Q: What does r2SCAN+rVV10 give for CaVB4 (P6/mmm) (remark: doubtful: it includes the strain energy of another functional's geometry)?
A: The ΔHf is -0.53 eV/atom.

Task: estimate the PBEsol result for NbV4Ru (Amm2).
Answer: ΔHf -0.16 eV/atom

Task: estimate the PBEsol result for Sr4In3AuN4 (I4mm).
Answer: ΔHf -0.49 eV/atom

Task: estimate the PET-OMat-S (machine-learned potential) result for Ti2CoZn (P4/mmm).
Answer: ΔHf -0.28 eV/atom